Simulation summary

compound  space group  case  expt.  method  remark  result
MgPt(BO₃)₂  R3̄  at 300 K  -  r²SCAN  -  v_median of heat carriers along the axis of largest κ 3.0 km/s; median τ of heat-carrying phonons along the κ_max direction 24 ps
InVO(PO₄)  P1̄  -  -  r2SCAN+U  -  vibrational Helmholtz free energy at 50 K 83 meV atom⁻¹; vibrational Helmholtz free energy at 100 K 82 meV atom⁻¹; vibrational Helmholtz free energy at 200 K 75 meV atom⁻¹; vibrational Helmholtz free energy at 298 K 61 meV atom⁻¹; vibrational Helmholtz free energy at 600 K -15 meV atom⁻¹; vibrational Helmholtz free energy at 1000 K -169 meV atom⁻¹
ScRuP  P6̄2m  hole-type charge carriers  -  HSE06 + SOC  -  S (600 K, doping 1e+18 cm⁻³) -4 uV/K; S (600 K, doping 1e+19 cm⁻³) -4 uV/K; S (600 K, doping 1e+20 cm⁻³) -4 uV/K; S (600 K, doping 1e+21 cm⁻³) -5 uV/K
GeRuSe  Pmn21  -  -  r²SCAN  -  position of the strongest infrared absorption band 227 cm⁻¹; infrared intensity IIR of the strongest IR-active phonon 365 km/mol; ΣI_IR 1478 km/mol; ωLO,max 316 cm⁻¹
Bi2OS2  Cmc21  -  -  r²SCAN  -  powder SHG coefficient 24.6 pm/V; largest nonlinear optical coefficient d with fundamental and second harmonic polarised in the same direction 57.0 pm/V; nonlinear optical Miller delta δM 0.034 pm/V
wurtzite ZnSe  -  -  zone-centre LO phonon 31.8 meV, or 256 cm⁻¹ (wurtzite, 4 K)  r²SCAN  -  position of the strongest infrared absorption band 206 cm⁻¹; infrared intensity IIR of the strongest IR-active phonon 216 km/mol; ΣI_IR 336 km/mol; ωLO,max 249 cm⁻¹
BaSrGe  Pnma  electrons  -  r2SCAN + SOC  The undoped crystal's own electrons and holes change the coefficient by 10 μV/K or more up to 10¹⁸ per cm³ at 300 K, up to 10¹⁹ at 600 K and up to 10¹⁹ at 900 K, and the second set's often at heavier doping and lower temperature too. Those values hang on the gap, and on giving electrons and holes the same relaxation time. r2SCAN usually makes a gap too narrow. HSE06 gives these bands a gap of 0.36 eV  S (300 K, doping 1e+18 cm⁻³) -289 uV/K; S (300 K, doping 1e+19 cm⁻³) -131 uV/K; S (300 K, doping 1e+20 cm⁻³) -45 uV/K
K₂Cd₂OSe₂  C2/m  -  -  r2SCAN+rVV10  -  square root of the a-axis mean-square displacement of K at 298 K 0.151 angstrom; K rms displacement from equilibrium along b, ⟨u_b²⟩^(1/2), at 298 K 0.144 angstrom; √⟨u_c²⟩ of K at 298 K 0.137 angstrom; square root of the a-axis mean-square displacement of Cd at 298 K 0.107 angstrom; Cd rms displacement from equilibrium along b, ⟨u_b²⟩^(1/2), at 298 K 0.119 angstrom; √⟨u_c²⟩ of Cd at 298 K 0.149 angstrom
ZnRe2O8  P-3m1  electrons  -  HSE06 + SOC  -  maximum PF/τ at 300 K 14 ×10¹⁰ W/(m K² s); maximum PF/τ at 600 K 16 ×10¹⁰ W/(m K² s); maximum PF/τ at 900 K 15 ×10¹⁰ W/(m K² s)
Rb2Mn3Se4  Ibam  -  -  r2SCAN+rVV10 and HSE06  -  low-frequency dielectric constant 7.6
α-Mg2V2O7  P21/c  at 300 K  -  r²SCAN  -  κ_lat (a axis) 6.6 W m⁻¹ K⁻¹; lattice thermal conductivity κl in the b direction 7.4 W m⁻¹ K⁻¹; lattice thermal conductivity along the c axis 6.6 W m⁻¹ K⁻¹
BiScO₃  Pnma  at 300 K  -  r²SCAN  -  lattice thermal conductivity 2.8 W m⁻¹ K⁻¹; lattice thermal conductivity κ_pure of isotopically pure material 2.8 W m⁻¹ K⁻¹; lattice thermal conductivity at a grain size of 100 nm 2.2 W m⁻¹ K⁻¹; lattice thermal diffusivity 1.0 mm²/s; CV 2.64 MJ/(m³ K); heat-capacity-weighted anharmonic phonon linewidth as a percentage of frequency 4.1